We ran r2SCAN on PtAl₂ (Fm3̄m) (fluorite lattice, stretched by the same strain in all directions in the (111) plane, thickness free to change) and found that its perpendicular strain ε_⊥ at an in-plane biaxial strain of 0.8% is -0.8 %, its perpendicular strain ε_⊥ at an in-plane biaxial strain of 2% is -2.0 %, its perpendicular strain ε_⊥ at an in-plane biaxial strain of 4% is -3.7 % and its perpendicular strain ε_⊥ at an in-plane biaxial strain of 6% is -5.3 %. We ran r2SCAN on an ordered alloy formed by replacing 1 out of every 16 Ge atoms with Se in Ge (Fd3̄m) (neutral Ge₁₅Se supercell, space group F4̄3m, (111)[112̄] shear, all other stress components relaxed) and found that its ε_⊥ (normal to the slip plane) at shear strain γ = 1.4% is 0.0 %, its ε_⊥ (normal to the slip plane) at shear strain γ = 3.5% is 0.1 %, its ε_⊥ (normal to the slip plane) at shear strain γ = 7% is 0.6 %, its ε_⊥ (normal to the slip plane) at shear strain γ = 10.5% is 0.8 %, its ε_⊥ (normal to the slip plane) at shear strain γ = 14% is 1.1 % and its ε_⊥ (normal to the slip plane) at shear strain γ = 17.5% is 1.2 %. We ran r2SCAN on RhSi (P2₁3) (B20 structure, shear plane (001), shear direction [010], other stress components held at zero) and found that its ε_⊥ (normal to the slip plane) at shear strain γ = 1.4% is 0.0 %, its ε_⊥ (normal to the slip plane) at shear strain γ = 3.5% is 0.1 %, its ε_⊥ (normal to the slip plane) at shear strain γ = 7% is 0.5 %, its ε_⊥ (normal to the slip plane) at shear strain γ = 10.5% is 1.1 %, its ε_⊥ (normal to the slip plane) at shear strain γ = 12.2% is 1.5 % and its ε_⊥ (normal to the slip plane) at shear strain γ = 14% is 2.0 %.